DFT results

Compound  Symmetry  System  Method  Surface energy σ [J/m2]
(001)-oriented Mn₂Pd₃Au₆ surface  C2/m, #12  9.8 Å thin film  PBEsol+SOC  1.73